zinc blende AlN with Be on 4.17% of the cation sites and Si on 4.17% of the cation sites, stress-free, one quasi-random Al44Be2Si2N48 cell
functional: r²SCAN
remark: the same calculation in HSE06 missed its lab check
calculated E$_{gap}$ (counting any defect levels): 3.35 eV

InGaAs2, recoiling Ga atom, CuAu-ordered zinc blende structure, bonded to 4 As, 144-atom cell at 0 K, kicked along [-0.41 -1 -0.02], 41° from pointing at a bonded neighbour, on a line that passes 1.3 Å from the As atom 4.7 Å ahead
functional: r2SCAN molecular dynamics
remark: not checked against measurements; the atoms were still rearranging at a trajectory's end; from the kinematics of one head-on collision with a free atom
minimum incident Xe ion energy to transfer the threshold displacement energy (any surviving defect): 26.2 eV
knock-on threshold E$_{th}$ (incident electron energy, any stable defect): 504 keV

wurtzite GaN (P63mc), Si on Ga's site next to interstitial N, charge +1, spin 1/2, about Cs symmetry, nucleus: Ga with 4 N at 1.93 to 1.95 Å, 4.55 Å from the atom with the most spin, mean of 2 alike
functional: r2SCAN on HSE06 geometries
remark: the isotropic part lacks core polarization; in a test radical the isotropic part was over 25% off the all-electron value
Fermi contact term for ⁶⁹Ga: 8.26 MHz
b(⁶⁹Ga) (axial hf term, A∥ = a + 2b): 1.69 MHz

arsenic vacancy near the interface between Al$_{2}$O$_{3}$ and In-terminated InAs(001), depth 2.0 Å in InAs from interface 1, upper cation-terminated InAs(001)/Al$_{2}$O$_{3}$ interface
functional: HSE
remark: one site in one model; shallow levels aren't counted; a nearby site is lower; a lower state of another sort isn't counted; includes a wider rearrangement of the stack; the defect moves or rebonds away from this site
thermodynamically stable charge state for E$_{F}$ at the InAs valence band maximum: 3 e
equilibrium charge state with E$_{F}$ at the conduction band edge of InAs: 1 e

alpha-aluminum(III) oxide (R-3c), pair made of Y substituting for Al and a vacant O site, charge +1, spin 1/2, about C1 symmetry, nucleus: Al with 5 O at 1.79 to 1.98 Å, 2.94 Å from the atom with the most spin
functional: DD-PBE0 on HSE06 geometries
²⁷Al quadrupolar coupling constant: 4.44 MHz
N↑ − N↓ in the atom's Voronoi cell: 0.137 electrons

monolayer MoS$_{2}$ with 5.7 F per nm² added, recoil ejection of MoF6S2 from the surface, single trajectory, recoil energy 0.5506 eV, whole MoF$_{6}$S$_{2}$ group kicked along the outward surface normal, 1 Mo–S bond to the surface, group's Mo atom 2.59 Å below the topmost atom, 1.40 nm² cell, 0 K
functional: r2SCAN molecular dynamics
Δz of MoF$_{6}$S$_{2}$ at 86.5 fs: 0.510 Å
Δz of MoF$_{6}$S$_{2}$ at 191.11 fs: 1.00 Å
Δz of MoF$_{6}$S$_{2}$ at 338.22 fs: 1.51 Å

hexagonal La$_{2}$O$_{3}$(0001) hydroxylated to 10.0 OH groups per nm², band of the O-H stretch of weakly hydrogen-bonded OH bonded to two La (one mode per cell) at the reacting site before the step O-H* + MoO2Cl2 → O-MoO2Cl* + HCl, 1.2 nm² supercell
functional: rev-vdW-DF2
remark: such values missed their lab check in r2SCAN+rVV10; one of several forms of this termination
harmonic vibrational frequency: 3672 1/cm

splitting of surface-bound N$_{2}$H$_{4}$ into 2 surface-bound NH$_{2}$ fragments on the (110) face of molybdenum already carrying 2.7 N(CH$_{3}$)$_{2}$ per square nanometer, 1.12 nm² surface supercell
functional: rev-vdW-DF2
remark: this method missed its lab check on clean surfaces' barriers; any barrier to entering the layer is left out
E$_{TS}$ − E(gas-phase reactant): -1.19 eV

single H trapped at an O vacancy in amorphous In–Si–O with an In:Si cation ratio of 5:1, E$_{F}$ = E$_{C}$, with ½O$_{2}$ and ½H$_{2}$ as reference states
functional: DD-PBE0
remark: a learned potential made the glass; not checked against measurements
standard deviation of the formation energy over sites, charge state +1: 0.42 eV

a free-standing (-111) film of 6 cation layers cut from monoclinic (P21/c) ZrO2, bare, doped with 1 Zn for Zr and 1 O vacancy per 44 Å² cell, dopants in the outermost cation layer
functional: one-shot HSE06 on r2SCAN+rVV10 orbitals and geometries
remark: the same calculation in r2SCAN+rVV10 missed its lab check
E$_{seg}$ (vs. film center, < 0 favorable): -1.730 eV per Zn

HfO$_{2}$/SiO$_{2}$ on (001) Si$_{0.75}$Ge$_{0.25}$ coherently strained to silicon, Si atom (bonded to 1 O at 1.61 Å, 1 Cl at 2.06 Å and 2 Ge at 2.36 Å; bonded to the added Cl; 0.4 Å into the Si0.75Ge0.25 from the Si0.75Ge0.25/SiO2 interface at the channel's lower face) at a Si dangling bond (backed by two Ge and one O) with added Cl (charge 0; 0.5 Å into the amorphous SiO2 from the Si0.75Ge0.25/SiO2 interface at the channel's lower face) in a stack
functional: r2SCAN ΔSCF on HSE06 geometries
remark: atoms' shifts narrowly missed their lab check; one small model of the interface; the alloy is an ordered stand-in; the frozen core made Si's shifts 12% too large in test molecules
Si 2p chemical shift relative to the same atom in the absence of the defect: 0.67 eV

the reaction Al(Me-amd)I2* → Al(Me-amd)I* + I* on Al/Cu-terminated θ-CuAl2(101), Me-amd: N,N'-dimethylacetamidinate
functional: r2SCAN+rVV10//rev-vdW-DF2
remark: the same calculation in rev-vdW-DF2 missed its lab check; the saddle has no imaginary mode on a rigid slab
forward activation barrier from the adsorbed reactant: 0.01 eV
E$_{TS}$ − E(gas-phase reactant): -1.93 eV